Computed values

| crystal | symmetry | case | functional | remark | result |
|---|---|---|---|---|---|
| free-standing (011) slab of nonpolar orthorhombic (Pbcn) HfO$_2$ with 3 cation layers | - | 4.9 x 5.7 x 5.2 Å reference cell for hkl, uncovered surfaces | LDA on r2SCAN+rVV10 geometries | not checked against measurements; it may have no barrier to the lower form; only metastable | surface energy (mean of both faces) 2.06 J/m2; energy relative to the bulk monoclinic (P21/c) phase 1809.7 meV per cation; magnitude of the difference between its faces' vacuum levels 0.14 eV |
| sublimation In2(NHtBu)2(NMe2)4(s) → In2(NHtBu)2(NMe2)4(g) | - | molecular crystal, space group P21/c, Z = 2 in the primitive cell, hypothetical structure based on the Al analogue | r2SCAN-D4//rev-vdW-DF2 | the same calculation in rev-vdW-DF2 missed its lab check on differences between like compounds; the real compound may be bridged, and far less volatile | static sublimation energy (no vibrations) 128.0 kJ/mol; sublimation enthalpy at 298 K (estimated as the static energy minus 2RT) 123.1 kJ/mol; D4 dispersion part of the static sublimation energy 85.5 kJ/mol |
| rutile GeO2 | P42/mnm | Ag on Ge's site, charge +1, atom: O with 2 Ge at 1.87 to 1.92 Å and 1 Ag at 1.97 Å, 2.0 Å from the defect | DFT (r2SCAN) | - | Bader charge of O (ground state) -1.06 e |
| α-cristobalite SiO2(101) with 4.9 NH2 per nm² | - | etch step (*O)SiF3 + HF(g) → *OH + SiF4(g) (HF breaking the last Si-O back bond; once the site has reacted with 2 HF), 1.63 nm² cell | HSE06-D3(BJ)//r2SCAN+rVV10 with a CCSD(T) cluster correction | not checked against measurements; the surface is metastable, as it has a lower form | adsorption energy before reaction (negative if bound) -0.71 eV; reaction energy (from the separated reactants to the separated products) 0.21 eV; reaction energy (from the separated reactants to the adsorbed products, before desorption) -0.21 eV |
| gas-phase reaction SiCl(NH$_2$)$_3$ + NH$_3$ → Si(NH$_2$)$_4$ + HCl | - | - | transition-state theory with Eckart tunneling on ωB97M-V//ωB97X-D3(BJ) | this method missed its lab check on rates | log10 of the rate constant in cm³ molecule⁻¹ s⁻¹ (100 °C, high-pressure limit) -18.2; log10 of the rate constant in cm³ molecule⁻¹ s⁻¹ (200 °C, high-pressure limit) -17.3; log10 of the rate constant in cm³ molecule⁻¹ s⁻¹ (300 °C, high-pressure limit) -16.8; log10 of the rate constant in cm³ molecule⁻¹ s⁻¹ (400 °C, high-pressure limit) -16.3 |
| β-Si$_3$N$_4$(0001) terminated with 6.0 NH$_2$ and 6.0 NH groups per nm² | - | reaction N-SiH2(NHtBu)* + NH2 → N-SiH(NHtBu)* + NH3 (hydrogen abstraction by a radical; following N-H* + SiH2(NHtBu)2 → N-SiH2(NHtBu)* + tBuNH2; the grafted Si is bonded to one NH of the surface), 1.50 nm² supercell | r2SCAN+rVV10 | - | N-H distance at the transition state (a bond that the reaction forms) 1.65 Å; Si-H distance at the transition state (a bond that the reaction breaks) 1.56 Å; lower bound on the transition state's imaginary frequency 224 cm-1 |
| structurally distorted (100)-oriented cubic TaN with a bare surface | - | Cl atom (bonded to Ta) of intact adsorbed TaCl5, adsorbed at a surface density of 0.65 × 10¹⁴ per cm² | RPBE ΔSCF on r2SCAN+rVV10 geometries | not checked against measurements; the thin slab distorts; the surface is metastable, as it has a lower form; the slab is probably too thin, so it may be 0.4 eV off; a charge-transfer final state, so the main line may lie higher | core-level Cl 2p3/2 binding-energy shift (relative to Cl bonded to Ta in gaseous TaCl5, a mean over 5 such atoms, after adding the adsorbate-free surface's work function) -4.85 eV |
| cubic aluminum arsenide | - | vacancy on the Al sublattice (VAl), spin-polarized, total moment 1 μB at charge state -2 and 0 μB at charge state -3 | HSE06 + one-dimensional multiphonon theory | such values missed their lab check badly, and real capture can be far faster | direct multiphonon capture cross-section at 300 K (electron capture at charge -2) 1.1e-20 cm²; direct multiphonon capture cross-section at 150 K (electron capture at charge -2) 1.6e-22 cm²; direct multiphonon capture cross-section at 450 K (electron capture at charge -2) 6.9e-20 cm²; direct multiphonon capture coefficient at 300 K (electron capture at charge -2) 2.1e-13 cm³/s; activation energy of the capture cross-section near 300 K (electron capture at charge -2) 0.13 eV |
| a free-standing (001) film of 6 cation layers cut from tetragonal (P42/nmc) Hf0.5Zr0.5O2 | - | indexed on a 3.6 × 3.6 × 5.2 Å cell, Hf and Zr in alternate planes, with 1 HF taken up on each face per 26 Å² cell | r2SCAN+rVV10 | not checked against measurements; the film left that phase as it relaxed, and what it became depends on the search | excess stress per face along the cell's 5.06 Å edge (positive if tensile) -5.32 N/m; excess stress per face perpendicular to the cell's 5.06 Å edge (positive if tensile) -4.15 N/m; magnitude of the shear excess stress per face along the cell's 5.06 Å edge 1.96 N/m |
| the reaction COH* → OH* + C* on Al/Cu-terminated θ-CuAl2(101) | - | - | rev-vdW-DF2 | - | C-O distance in the transition state (breaking bond) 1.91 Å; magnitude of the transition state's imaginary frequency (rigid slab) 339 cm-1; net Bader charge on the adsorbate in the transition state -2.51 e; zero-point correction to the forward barrier -0.04 eV |
| the reaction MoO2Cl2* → MoOCl2* + O* on Mo(110) precovered with 3.6 C2H5 per nm² | - | 1.12 nm² cell | optB88-vdW//rev-vdW-DF2 | the same calculation in rev-vdW-DF2 missed its lab check on clean surfaces' barriers; the layer rearranges into a higher form than its reference, and a lower one may exist | energy of the transition state relative to the gas-phase reactant -4.64 eV; energy of the transition state less that on the clean surface, both relative to the gas 0.07 eV |
| amorphous indium tungsten oxide (In:W = 5:1 in atomic ratio) with interstitial hydrogen | - | charge -1, H bonded to an O whose In neighbours lie at 2.14, 2.18, 2.36 Å, next O at 1.96 Å from the H | DFT (r2SCAN) | a learned potential made the glass; this method's wavenumbers just missed their lab check | harmonic O-H stretch wavenumber 3512 cm-1; O-H bond length 0.977 Å; Bader charge of H 0.61 e |
| amorphous gallium-zinc oxide (1:2 Ga:Zn) | - | O atom (bonded to 3 Zn; 3.15 Å from the defect) at interstitial H (charge -1; as H on metal; nearest metals Zn at 1.7 Å, Zn at 1.7 Å, Zn at 2.6 Å, Ga at 2.7 Å and Zn at 2.7 Å) | HSE06 on r2SCAN geometries | such values missed their lab check; a learned potential made the glass; usually not the lowest form at this charge | quadrupole coupling C_Q of ¹⁷O 5.05 MHz |
| bilayer of a-Al$_2$O$_3$ on top of a-InGa$_3$Zn$_2$O$_8$ | - | Al atom (bonded to 4 O at 1.74 to 1.81 Å; 2.2 Å from the defect's centre; 0.2 Å into the amorphous InGa3Zn2O8 from the interface) at an O vacancy (charge +2; 0.2 Å into the amorphous InGa3Zn2O8 from the interface) in a stack | hybrid DFT (HSE06) | one small model of the interface; includes a wider rearrangement of the stack | intrinsic-atomic-orbital (IAO) charge of Al (ground state) 1.29 e |
| SiO2 on 4H-SiC(1-100) | - | O atom (bonded to 1 C at 1.43 Å and 2 Si at 1.76 to 1.78 Å; 2.0 Å from the defect's centre; 0.7 Å into the amorphous SiO2 from the interface) at a Si dangling bond (backed by three C) with added H (charge +1; spin moment 1 μB; 0.5 Å into the amorphous SiO2 from the interface) in a stack | HSE06 ΔSCF | atoms' shifts narrowly missed their lab check; one small model of the interface; the mean of any spin-split line; the defect has rebonded away from its first site | core-level O 1s binding-energy shift (relative to the same atom without the defect) 3.34 eV |
| Si | Fd-3m | interstitial Ni at the perfect screw dislocation, Burgers vector 1/2⟨110⟩, line along ⟨110⟩, core structure: glide set, reconstructed with a double period, one defect per 15.4 Å of line | DFT (r2SCAN) | this method missed its lab check | binding energy to the dislocation (positive if they attract, Fermi level 0.21 eV above the valence band) 0.72 eV; binding energy to the dislocation (positive if they attract, Fermi level 0.57 eV above the valence band) 0.72 eV |
| a-In–Ga–Zn–O with cation ratio In:Ga:Zn = 10:1:1 | - | Zn atom (bonded to 4 O; 3.17 Å from the defect) at an O vacancy with one H 2.6 Å away (charge -1; as H on metal; the missing O was bonded to 3 In; the metals nearest to the vacant site are In at 1.9 Å, In at 2.2 Å, In at 2.3 Å, In at 2.9 Å and Zn at 3.2 Å) | HSE06 on r2SCAN geometries | such values missed their lab check; a learned potential made the glass; it may ionize in a larger cell; metals trap two of the electrons, and in HSE06 such forms are almost never as stable as charge +1 | quadrupole coupling C_Q of ⁶⁷Zn -19.0 MHz |
| intermediate local minimum on the PES of the gas-phase insertion MoO$_2$Br$_2$ + SiHCl → MoO$_2$(SiHBrCl)Br | - | singlet state, old and new bonds both present | PBE0-D3(BJ)//ωB97X-D3(BJ) | not checked against measurements | enthalpy at 298 K relative to the separated reactants -160.4 kJ/mol |
| second transition state in the aqueous oxidation of the Si-Si bond of SiF3-SiH2PH2 (a cluster model of phosphorus-doped silicon) by H2O2 | - | 3 further explicit waters, etchant at 1 mol/L, multistep oxidation; at this point: H transfer | B3LYP-D4/C-PCM | - | Si-Si distance (bond to the leaving group) 2.352 Å; magnitude of the imaginary frequency 467 cm-1 |
| zinc-blende CdS | F-43m | Bi on S's site | hybrid DFT (HSE06) | spin-orbit coupling matters here, and is left out; not checked against measurements | transition level above valence band (+3/+1) 0.47 eV; transition level below conduction band (+3/+1) 1.64 eV; transition level above valence band (+1/0) 0.96 eV; transition level below conduction band (+1/0) 1.14 eV; transition level above valence band (0/-1) 1.52 eV; transition level below conduction band (0/-1) 0.59 eV |
| beta-gallium oxide | - | Fe at the Ga position next to In at the Ga position (FeGa–InGa), charge +1, spin 2, on the Ga site with 6 O at a mean 2.00 Å and the Ga site with 6 O at a mean 2.00 Å, about C1 symmetry, nucleus: In with 6 O at 2.06 to 2.21 Å, part of the defect, 3.12 Å from the atom with the most spin | hybrid DFT (HSE06) | the ground state is unsure | quadrupole coupling eQVzz/h of ¹¹⁵In 168 MHz; field-gradient asymmetry η 0.30; net spin on the atom (in its Voronoi cell) 0.004 electrons; net s spin on the atom (in its PAW sphere) 0.003 electrons; net p spin on the atom (in its PAW sphere) 0.002 electrons |
| hydrogen loss from adsorbed Si$_3$H$_8$ (Si$_3$H$_8$* → SiH$_3$SiH$_2$SiH$_2$* + H*) on the Si-terminated C54-TiSi$_2$(111) slab carrying 3.7 preadsorbed N(CH$_3$)$_2$/nm² | - | surface cell area 1.36 nm² | rev-vdW-DF2 | this method missed its lab check on clean surfaces' barriers; the surface itself rearranges; the layer rearranges into a higher form than its reference, and a lower one may exist; it binds differently on the clean surface | energy of the transition state less that on the clean surface, both relative to the gas 1.10 eV |
| Ta on 1L 1T-ZrS$_2$ (one adsorbed atom) | - | - | r2SCAN+rVV10 | - | distance to the nearest S atom (at its lowest site) 2.33 Å; height above the clean surface's outermost atom (at its lowest site) 0.78 Å; Bader charge (at its lowest site) 1.15 e; magnitude of its Hirshfeld spin moment (at its lowest site) 0.39 μB |
| amorphous In-Ga-Zn oxide (In:Ga:Zn = 3:2:1) | - | O atom (bonded to 2 In, 1 Ga and 1 Zn at 1.94 to 2.13 Å), defect-free, quenched sample 7 | r2SCAN with semicore states | such values missed their lab check; a learned potential made the glass | quadrupole coupling C_Q of ¹⁷O 2.75 MHz |